Simulation summary

1. Tl2SeBr6 [I4/m, no. 87]: GGA-PBEsol volume 29.8 Å³ per atom
2. Cs2LiAgBrCl3 [Pmm2]: r²SCAN energy of formation -1.77 eV per atom
3. K2Zn2ScInCl12 [C2]: GGA-PBEsol energy of mixing from KZnInCl6 and KZnScCl6 in the P312 structure -0.045 meV/atom
4. ZrIrCu [Cmcm, no. 63], (100)-oriented surface, 6.3 Å thick film: HSE (remark: doubtful: it includes the strain energy of another functional's geometry) surface energy 2.04 J/m²
5. Pd3Pb [R-3m]: SCAN+rVV10 density of states within about 0.4 eV of the Fermi level 0.443 states/eV per atom
6. Ga6Te5Se, point defect Hg_Ga (site 2 of 6) in a sheet, sublattice concentration 1/18: HSE (remark: doubtful) ionization potential 5.46 eV
7. YZn2Ga, (10-10) surface slab, about 7 Å thick, orientation given in the ordered crystal's axes, with lanthanum in place of the outermost yttrium: HSE density of states within about 0.2 eV of the Fermi level 0.381 states/eV per atom
8. Ba4Ag3Cu [Pmm2, no. 25]: BEEF-vdW density of states within about 0.4 eV of the Fermi level 0.776 states/eV per atom
9. SnBr2 [Pnma, no. 62], neutral point defect V_Br (2-fold site), supercell of 24 atoms: BEEF-vdW net spin moment of the cell 0.999 μB, largest spin moment on one atom 0.173 μB
10. ScInCrF6 [C2, no. 5]: r²SCAN volume 17.7 Å³ per atom
11. MgSc3N [P1, no. 1], point defect S_N (site 2 of 2), sublattice concentration 1/6: LDA (remark: doubtful: it includes the strain energy of another functional's geometry) substitution energy 0.91 eV
12. Y3Pt2Ni [P4/mmm, no. 123], point defect Cu_Ni, 25% Cu doping: r²SCAN (remark: doubtful: the k-mesh, or the interpolation on it, may be too coarse) lattice constant c 10.34 Å, mean distance from the doped site to its 8 nearest neighbours 2.978 Å, change in volume per atom 0.596 %
13. MgCu2SiS2Se2 [C2, no. 5], point defect N_S, sublattice concentration 1/8: HSE (remark: doubtful) net spin moment of the cell 0.499 μB, largest spin moment on one atom 0.140 μB
14. YGa6 [P4/nbm, no. 125], neutral point defect Ga_i, gallium-rich, 28 atoms/cell: HSE (remark: doubtful: it includes the strain energy of another functional's geometry) defect formation energy 1.45 eV
15. Au7AgGa2Sb2 [I4/mmm, no. 139], neutral point defect C_i, supercell of 24 atoms: r²SCAN+SOC density of states within about 0.4 eV of the Fermi level 0.358 states/eV per atom
16. Hf3Ge2 [P4/mbm, no. 127], vanadium on the Ge site, sublattice concentration 1/12: r²SCAN density of states within about 0.4 eV of the Fermi level 0.608 states/eV per atom